First-principles data

- CoPdGe₂ in P2₁: SevenNet-l3i5 (machine-learned potential) bulk modulus B_0 112 GPa
- SiGe in Pmna, [100]–[010] shear strain: +1.5%: GGA-PBE ⟨d_NN⟩ 2.404 Å, shortest center-to-vertex distance in the Ge coordination polyhedron 2.432 Å, maximum first-shell bond length around germanium 2.484 Å
- Sc₃CoBC₃ in Cm: PET-OMat-S (machine-learned potential) mean atomic volume 11.5 Å^3/atom
- Hf₂Zr₃N₅ in R3̄m, +2.4% axial strain along [11̄00] at fixed cross-section: PET-OMAD-S (machine-learned potential) strain energy 8.329 meV/atom, stress along the uniaxial loading direction (positive for tension) 9.238 GPa